Within HSE06@PBE, In6WO12 (R-3) is found to have a calculated band gap of 3.58 eV.